Calculated properties

r2SCAN+rVV10 gives Rb2PbNp2Se6 (space group C2/m) an electron density of states mass of 17 m_e, an effective density of conduction states at 300 K of 1.8e+21 per cm³, a distance to the next conduction band of its spin of 0.05 eV, a hole mass of 5.9 m_e, a hole density of states mass of 6.5 m_e and an effective density of valence states at 300 K of 4.1e+20 per cm³.
r²SCAN gives CaPd₂P₂ (space group No. 139) an interband ε2 (0.5 eV) of 13, an interband ε2 (0.75 eV) of 6.9, an interband ε2 (1 eV) of 8.9, an interband ε2 (1.25 eV) of 12, an interband ε2 (1.5 eV) of 12 and an interband ε2 (2 eV) of 13.
r2SCAN+rVV10 predicts that (NH₄)₂Cd₃(SO₄)₃(OH)₂·2H₂O (space group No. 36) has a field gradient Vzz (N) of -0.31 ×10²¹ V/m², a field gradient's asymmetry (N) of 0.91, a quadrupole coupling size (N) of 0.154 MHz and a highest NQR line (N) of 0.150 MHz.
r²SCAN gives Ba3Al2Ge2 (space group C2/m) a plasma frequency of 2.15 eV, a rms Fermi velocity of 3.49 ×10⁵ m/s, a resistivity times mean free path of 38.9 ×10⁻¹⁶ Ω m², a lowest plasma frequency of 1.50 eV, a highest plasma frequency of 2.42 eV and a resistivity times mean free path along best axis of 31.0 ×10⁻¹⁶ Ω m².
r²SCAN predicts that SrRhZn₃ (space group No. 12) has an elastic constant (C11) of 78.6 GPa, an elastic constant (C12) of 34.1 GPa, an elastic constant (C13) of 39.9 GPa, an elastic constant (C22) of 130 GPa, an elastic constant (C23) of 65.1 GPa and an elastic constant (C33) of 132 GPa.
r2SCAN+rVV10 gives C₈H₂₀ClCrNO₃ (space group No. 5) an electrons per atom (filled shells, C 2p) of 3.1, a band centre from the valence band top (filled shells, C 2p) of -3.68 eV, an electrons per atom (filled shells, O 2p) of 4.6, a band centre from the valence band top (filled shells, O 2p) of -1.66 eV, an electrons per atom (filled shells, Cl 3p) of 5.4 and a band centre from the valence band top (filled shells, Cl 3p) of -1.56 eV.
r²SCAN gives SrAu₅ (space group No. 191) an electrons per atom (filled shells, Au 5d) of 9.8 and a band centre from the Fermi level (filled shells, Au 5d) of -4.66 eV.
r²SCAN gives Pd₂InGa₅ (space group No. 71) a resistivity times mean free path along worst axis of 21.6 ×10⁻¹⁶ Ω m².